DFT results

RPBE//rev-vdW-DF2 predicts that the reaction O3* → O2* + O* on Ru(0001) precovered with 2.9 PF3 per nm² (1.02 nm² cell) (remark: an adsorbed state may be short-lived; no saddle was found on the path) has a peak energy of the proposed pathway relative to the adsorbed products at infinite separation of 5.30 eV.